{"compound": "Nb5Ni", "space_group": "Cmmm", "method": "PET-OMat-S (machine-learned potential)", "G_VRH [GPa]": 43.21, "Hill-averaged Young's modulus [GPa]": 119.9, "isotropic Poisson ratio (VRH)": 0.388, "speed of sound (longitudinal, polycrystalline) [km/s]": 5.274, "polycrystalline transverse sound velocity [km/s]": 2.260, "elastic-constant Debye temperature T_D [K]": 295.0}
{"compound": "monoclinic Se2Te", "space_group": "C2/m, monoclinic", "system": "nanosheet, 1L nanosheet", "method": "r²SCAN+rVV10", "electron affinity (EA) [eV]": 3.82}
{"compound": "monoclinic CCrN4Ti4", "space_group": "C2/m, monoclinic", "system": "neutral vacancy on the nitrogen sublattice (next to 1 Cr and 5 Ti), 30-atom simulation cell, with respect to the elemental phases", "method": "r²SCAN", "remark": "not the ground state; doubtful: it includes the strain energy of another functional's geometry", "E_f [eV]": 2.86}
{"compound": "monoclinic C8MoNb2Ta5", "space_group": "C2/m, monoclinic", "system": "vanadium-for-niobium substitution, 1-in-4 replacement", "method": "r²SCAN", "N(E) within ~0.4 eV of E_F [states/eV per atom]": 0.335}
{"compound": "rhombohedral HgMgS4Zn2", "space_group": "R3m, rhombohedral", "system": "iodine-for-sulfur substitution (next to 1 Hg and 3 Mg), 1-in-16 replacement", "method": "BEEF-vdW", "remark": "doubtful", "total spin moment m_s of the cell [μB]": 0.309, "maximum local spin moment [μB]": 0.026}
{"compound": "ZnMo2O7", "space_group": "P21", "method": "HISS+SOC", "theoretical widest band gap in the vicinity of the Fermi level [eV]": 6.189, "theoretical occupied-unoccupied gap [eV]": 6.189}
{"compound": "cubic CrMo", "space_group": "Pm-3m, cubic", "system": "(110) slab, film 8.4 angstroms in thickness", "method": "HSE12s", "theoretical bandgap energy [eV]": 0.00}
{"compound": "Al7P4Sb2As", "space_group": "P1", "method": "HSE06", "remark": "doubtful: it includes the strain energy of another functional's geometry", "energy of mixing ΔE_mix (reference states: Al7P4Sb3 and Al7P4As3, both in space group R3) [meV per atom]": 5.462}
{"compound": "monoclinic As4P4Sc3Y5", "space_group": "C2/m, monoclinic", "method": "N12-SX", "energy of mixing ΔE_mix (reference states: Y5Sc3As8 and Y5Sc3P8, both in space group R-3m) [meV per atom]": 8.375}
{"compound": "monoclinic Rb2Se4Sn2Sr", "space_group": "C2/m, monoclinic", "system": "(010) slab, film 4.2 angstroms in thickness", "method": "r²SCAN", "electron affinity (EA) [eV]": 3.19}
{"compound": "monoclinic NbRu3Ta5W3", "space_group": "Pm, monoclinic", "system": "neutral tantalum on the ruthenium site (site 3 of 3), 24 atoms/cell", "method": "vdW-DF3-opt1", "N(E) within ~0.4 eV of E_F [states/eV per atom]": 0.503}
{"compound": "tetragonal CsO4OsRb", "space_group": "I-4, tetragonal", "system": "(100) slab, film 6.6 angstroms in thickness", "method": "HSE06", "surface energy σ [J m-2]": 0.13}